Simulation summary

PET-OMat-S (machine-learned potential) predicts that Co3NiRu in I4mm, #107 has a lowest q = 0 optical phonon frequency ν_opt (minus sign if imaginary) of 142.4 1/cm.
Stillinger-Weber (force field) gives ordered Cd0.2Zn0.8S in I-4m2, #119 a lowest q = 0 optical phonon frequency ν_opt (minus sign if imaginary) of 56.06 1/cm.
MACE-MPA-0 (machine-learned potential) predicts that HfZr3Si4O4 in I4mm has a lowest q = 0 optical phonon frequency ν_opt (minus sign if imaginary) of 83.37 1/cm.
DFT-PBE predicts that a 2D slab of Ga2Se2Te has a lowest q = 0 optical phonon frequency ν_opt (minus sign if imaginary) of -46.29 1/cm.
Tersoff (force field) predicts that SiC2 in P-3m1, #164 (+1% equibiaxial strain in (0001), other strain components zero) has a lowest q = 0 optical phonon frequency ν_opt (minus sign if imaginary) of 265.2 1/cm.
PET-MAD-S 1.6 (machine-learned potential) gives YGaN2 in P4/mmm, #123 a lowest q = 0 optical phonon frequency ν_opt (minus sign if imaginary) of -246.1 1/cm.
PET-OMat-S (machine-learned potential) predicts that L12 FeNi3 has a lowest q = 0 optical phonon frequency ν_opt (minus sign if imaginary) of 202.1 1/cm.
PET-OMAD-S (machine-learned potential) predicts that AlLiPI in R3m, #160 has a lowest q = 0 optical phonon frequency ν_opt (minus sign if imaginary) of 68.02 1/cm.